DFT results

1. wurtzite aluminum nitride [#186], complex of Mg at the Al position and B at the Al position (MgAl–BAl), charge state +1, S = 1, approximately Cs symmetry: HSE total spin population on the Al atoms 0.00 electrons, total spin population on the B atoms 0.00 electrons, total spin population on the Mg atoms 0.02 electrons, total spin population on the N atoms 1.98 electrons
2. alpha-Al2O3 [R-3c], Os on Al's site, charge -2, spin 1/2, about C1 symmetry: HSE (remark: this charge is never the stable one) total spin population on the Al atoms 0.03 electrons, total spin population on the O atoms 0.27 electrons, total spin population on the Os atoms 0.70 electrons